[DFT-r2SCAN] PbO2 [Pnma], (001) surface, 8.5 Å film (remark: doubtful: the cells may differ in a second way, such as a distortion that only some of them made, so their differences needn't come from the stated change): electron affinity χ = 7.63 eV
[DFT-r2SCAN] TlYbS2 [R-3m], neutral hydrogen in an interstitial position, 28 atoms/cell: D(E) averaged from about 0.4 eV below to about 0.4 eV above E_F = 0.344 states/eV per atom
[SOGGA] YNi2Cu [R-3m], (11-20) surface, 6.1 Å film: D(E) averaged from about 0.2 eV below to about 0.2 eV above E_F = 0.819 states/eV per atom
[DFT-r2SCAN] Ru6Pt [C2/m], neutral carbon in an interstitial position, 35 atoms/cell: largest displacement of a host atom = 0.130 angstrom